Calculated properties

[r2SCAN+D3(BJ)] Hf4SSe9Zr (No. 156), H_{i}⁰, 45-atom supercell: calculated occupied-unoccupied gap = 0.000 eV
[DFT-PBEsol] ordered InP0.5As0.5 (No. 25): calculated occupied-unoccupied gap = 0.000 eV
[r2SCAN+D3(BJ)] Cd2Hg2SeTe3 (No. 38), Cl_{Te} (site 2 of 2), 1 of 12 replaced: calculated occupied-unoccupied gap = 0.000 eV
[DFT-HSE06] CoF6Sn (No. 148), Fe_{Co}, 1 of 4 replaced: calculated occupied-unoccupied gap = 2.126 eV, net spin magnetization integrated over the cell = 13 Bohr magnetons, largest on-site spin moment = 3.741 Bohr magnetons
[DFT-HSE06] CaF4Mg (No. 15), Cu_{i}⁰, 24-atom supercell: calculated occupied-unoccupied gap = 1.221 eV, net spin magnetization integrated over the cell = 1 Bohr magnetons, largest on-site spin moment = 0.150 Bohr magnetons
[DD-r2SCANH] O6Sr2TiZr (No. 12), V_{Sr}⁰, 30-atom supercell: calculated occupied-unoccupied gap = 0.000 eV, net spin magnetization integrated over the cell = 2 Bohr magnetons, largest on-site spin moment = 0.577 Bohr magnetons
[SOGGA] In4PAsSb2 (P-4m2): calculated occupied-unoccupied gap = 0.000 eV
[DD-r2SCANH] Ca2CuF8Sr (No. 2): calculated occupied-unoccupied gap = 10.07 eV, largest on-site spin moment = 0.888 Bohr magnetons
[PBEsol+D3(BJ)] As3Ga2In (No. 20), Si_{Ga} (site 1 of 2), 1 of 8 replaced: calculated occupied-unoccupied gap = 0.000 eV
[DFT-PBEsol] MgO7Zn6 (No. 119), Fe_{Zn} (site 3 of 3), Fe doping level: 16.7% (remark: doubtful: the moment doesn't fit the electron count, so bands are partly filled on this k-mesh): calculated occupied-unoccupied gap = 0.000 eV
[BLYP+D3] In7P2As2Sb3 (I-4m2), S substituting for Sb (site 1 of 2), 1 in 6: calculated occupied-unoccupied gap = 0.000 eV
[DFT (LDA)] hexagonal Si2W, Pt_{W}, 1 of 9 replaced: calculated occupied-unoccupied gap = 0.000 eV
[evGW0@r2SCAN] As2FeO (No. 26) (remark: doubtful): calculated occupied-unoccupied gap = 0.388 eV
[DFT-r2SCAN] AlAs4Ga5Sb2 (No. 156): calculated occupied-unoccupied gap = 0.028 eV
[optPBE-vdW] HfTi7Al2N6 (P3m1), B substituting for N (site 1 of 6), 5.56% B: calculated occupied-unoccupied gap = 0.000 eV
[SOGGA] As2Ga4InSb3 (No. 8), Se_{Sb} (next to 4 Ga), 1 of 9 replaced: calculated occupied-unoccupied gap = 0.000 eV
[DFT-HSE06] Pd12PtSn3 (No. 123), Zn_{Pd} (site 2 of 5), 1 of 24 replaced: calculated occupied-unoccupied gap = 0.000 eV
[GFN1-xTB (tight binding)] Ge7Si (Pm), Al substituting for Ge (site 7 of 7), 1 in 28: calculated occupied-unoccupied gap = 0.000 eV
[DFT-HSE06] Cs2TiF4Cl2 (C2/m), S substituting for Cl, 1 in 8: calculated occupied-unoccupied gap = 2.076 eV, net spin magnetization integrated over the cell = 1 Bohr magnetons, largest on-site spin moment = 0.541 Bohr magnetons
[DFT-r2SCAN] Br2Ti (No. 12), Ti_{i}⁰, 36-atom supercell (remark: doubtful): calculated occupied-unoccupied gap = 0.241 eV
[DFT-PBEsol] BaS4Ti (No. 15), Nb_{Ti}, 1 of 8 replaced: calculated occupied-unoccupied gap = 0.184 eV
[DFT-r2SCAN] Co2N2Sr (No. 140): calculated occupied-unoccupied gap = 0.000 eV
[DFT (LDA)] Cu2CoGeS4 (I-42m), Ag substituting for Cu, 1 in 8 (remark: not the ground state): calculated occupied-unoccupied gap = 0.000 eV
[OFR2] HfS3 (No. 11), Mo_{Hf}, 1 of 8 replaced: calculated occupied-unoccupied gap = 0.547 eV